Computed values

formula; symmetry; case; theory; remark; ⁶⁹Ga isotropic hyperfine coupling [MHz]; anisotropic part (A∥ − a_iso)/2 of the ⁶⁹Ga hyperfine interaction [MHz]
wurtzite GaN; P63mc; (P_N–As_N) defect complex, charge +1, spin 1/2, about C1 symmetry, nucleus: Ga with 3 N at 1.92 to 1.93 Å and 1 As at 2.29 Å, 2.29 Å from the atom with the most spin, the higher in isotropic coupling's size of 2 such; DD-PBE0 on HSE06 geometries; the isotropic part lacks core polarization; -30.5; -1.24